compound; symmetry; case; theory; result
tetragonal Au6 Mg1; P4/mmm; -; AM05; density of states within about 0.4 eV of the Fermi energy 0.283 states/eV per atom
rhombohedral Cr2 Ge1 Se6 V1; R3; neutral missing vanadium atom (Va_{V}), 40-atom supercell; HSE06; "density of states within about 0.4 eV of the Fermi energy 0.055 states/eV per atom; spin polarization around the Fermi energy 1.32 %; cell spin magnetic moment 29 μB; largest local magnetic moment (spin contribution) 3.180 μB"
hexagonal Ca1 Pt4 Sn2 Y1; P-6m2; -; r²SCAN-L; density of states within about 0.4 eV of the Fermi energy 0.481 states/eV per atom
orthorhombic Fe1 Pd2 S2; Ibam; -; r²SCAN; density of states within about 0.4 eV of the Fermi energy 0.512 states/eV per atom